Simulation summary

GaAlBi2 [P-4m2], Ge substituting for Ga, 1 in 8 by PET-MAD-S 1.6 (machine-learned potential) -> substitution energy 0.58 eV
ScN, slab model of the (001) surface, ca. 14 Å thick by PBEsol -> workfunction 3.71 eV
hexagonal La$_2$Al$_2$I [P6$_3$/mmc], neutral V$_{\mathrm{La}}$ center, relative to the pure elements, supercell of 40 atoms by PBEsol -> defect formation energy 2.82 eV
monoclinic ordered In$_{0.5}$Ga$_{0.5}$Te [Pm], nanosheet, 2L by r2SCAN+rVV10 -> calculated lowest direct band-gap energy E$_{dir}$ 1.133 eV
alpha-Pt$_2$Si, (101) surface plane, 6.6 Å thick film by MACE-MPA-0 (machine-learned potential) (remark: doubtful) -> surface energy γ 1.33 J/m^2
orthorhombic NbPt$_2$Al$_3$ [Pmc2$_1$], Ga$_{\mathrm{Pt}}$ center (11-fold site), on 1 of 8 sublattice sites by SCAN (remark: doubtful: it includes the strain energy of another functional's geometry) -> substitution energy 0.94 eV
In2Ga2AlP5 [Imm2] by PBEsol -> calculated energy band gap 1.20 eV
rhombohedral Y$_2$InAlO$_6$ [R3] by PBE -> volume per atom 12.6 Å³/atom
rhombohedral LiAlS$_2$ [R3m], (11$\bar{2}$0) surface plane, 7.5 Å thick film by vdW-DF-cx -> electron affinity χ 3.54 eV
monoclinic In$_4$B$_2$AsP$_5$ [Cm] by r2SCAN (remark: doubtful: it includes the strain energy of another functional's geometry) -> enthalpy of formation -0.18 eV/atom
sphalerite ZnSe, (110) surface plane, 16.2 Å thick film by LDA+U -> calculated energy band gap 1.55 eV [expt.: bulk ZnSe (zincblende, F-43m): band gap = 2.67 eV]
orthorhombic SrBiO$_2$Cl [Cmcm], (100) surface plane, 11.4 Å thick film by PBE+D3(BJ) -> E$_{vac}$ − E$_{VBM}$ 5.82 eV